DFT results

crystal, symmetry, theory, result
La2ONAt, C2/m, r2SCAN+rVV10, Bader partial charge averaged over La sites 1.90 e; Bader partial charge averaged over O sites -1.36 e; Bader partial charge averaged over N sites -1.72 e; Bader partial charge averaged over At sites -0.73 e
TiIrCuAl, F-43m, r2SCAN, elastic modulus c11 234 GPa; elastic modulus c12 177 GPa; elastic modulus c44 108 GPa
CuPd2Ta, I4/mmm, r2SCAN, Bader partial charge averaged over Ta sites 1.47 e; Bader partial charge averaged over Pd sites -0.66 e; Bader partial charge averaged over Cu sites -0.15 e
AlZnMg2, Pmmm, r2SCAN, unsigned quadrupole coupling constant (QCC) of Zn 2.27 MHz; highest pure quadrupole resonance frequency of zinc 0.665 MHz; Vzz at the Al nucleus -0.70 ×10²¹ V/m²; asymmetry parameter η of the Al EFG tensor 0.49; unsigned quadrupole coupling constant (QCC) of Al 2.48 MHz; highest pure quadrupole resonance frequency of aluminum 0.714 MHz